Simulation summary

DFT (PBE) gives PtPd2Ni3Si3 (Pm, no. 6) (ε_biax = +2% in the (001) plane, all other strains zero) a mean distance to the closest neighbouring atom of 2.381 Å, a distance from palladium to the closest atom in its first coordination shell of 2.334 Å and a distance from Pd to its farthest first-shell neighbor of 3.032 Å. DFT (PBE) predicts that cesium manganese iodide (P6_3/mmc, no. 194) (shear strain of +3.6% between the [1-100] and [0001] directions) has a mean distance to the closest neighbouring atom of 3.156 Å, a distance from cesium to the closest atom in its first coordination shell of 4.153 Å and a distance from Cs to its farthest first-shell neighbor of 4.441 Å. DFT (PBE) predicts that tetragonal TlInTe2 (I4/mcm) (+4.5% shear strain between [100] and [001]) has a mean distance to the closest neighbouring atom of 3.047 Å, a distance from tellurium to the closest atom in its first coordination shell of 2.858 Å and a distance from Te to its farthest first-shell neighbor of 2.863 Å. DFT (PBE) predicts that GeSi5C6 (P3m1, no. 156) (at the lattice parameters of SnSi5C6) has a mean distance to the closest neighbouring atom of 1.941 Å and a Ge-site bond length averaged over the 4 nearest neighbours of 1.994 Å. DFT (PBE) gives hexagonal barium titanium sulfide (P6_3/mmc, no. 194) (uniaxial ε_[1-100] = +1%, ε_⊥ = 0) a mean distance to the closest neighbouring atom of 2.631 Å, a distance from sulfur to the closest atom in its first coordination shell of 2.436 Å and a distance from S to its farthest first-shell neighbor of 2.440 Å. DFT (PBEsol) predicts that Mn3WP2As2 (Pm, no. 6) (ε_biax = +3.6% in the (001) plane, all other strains zero) has a mean distance to the closest neighbouring atom of 2.374 Å, a distance from arsenic to the closest atom in its first coordination shell of 2.371 Å and a distance from As to its farthest first-shell neighbor of 2.900 Å. DFT (PBEsol) predicts that MgCd3S2Se2 (Amm2) (+2.4% biaxial strain in the (010) plane, other dimensions held) has a mean distance to the closest neighbouring atom of 2.563 Å, a distance from selenium to the closest atom in its first coordination shell of 2.622 Å and a distance from Se to its farthest first-shell neighbor of 2.652 Å. DFT (PBEsol) predicts that WMo3N4 (P-6m2, no. 187) (shear strain of +2.4% between the [11-20] and [1-100] directions) has a mean distance to the closest neighbouring atom of 2.136 Å, a distance from molybdenum to the closest atom in its first coordination shell of 2.130 Å and a distance from Mo to its farthest first-shell neighbor of 2.230 Å. DFT (PBE) predicts that Cd2BiTaO6 (R-3) (-3% biaxial strain in the (0001) plane, other dimensions held) has a mean distance to the closest neighbouring atom of 2.055 Å, a distance from bismuth to the closest atom in its first coordination shell of 2.316 Å and a distance from Bi to its farthest first-shell neighbor of 2.316 Å. DFT (PBE) predicts that 2H-germanium (uniaxial ε_[11-20] = +3%, ε_⊥ = 0) has a mean distance to the closest neighbouring atom of 2.503 Å, a distance from germanium to the closest atom in its first coordination shell of 2.503 Å and a distance from Ge to its farthest first-shell neighbor of 2.524 Å. rev-vdW-DF2 gives W2S3Se (P-6m2) (on the lattice of Zr2S3Se) a mean distance to the closest neighbouring atom of 2.543 Å and a W-site bond length averaged over the 6 nearest neighbours of 2.552 Å. r2SCAN meta-GGA gives cotunnite (lead(II) chloride) (Pnma, no. 62) (ε_biax = +4.5% in the (001) plane, all other strains zero) a mean distance to the closest neighbouring atom of 2.821 Å, a distance from lead to the closest atom in its first coordination shell of 2.763 Å and a distance from Pb to its farthest first-shell neighbor of 3.292 Å.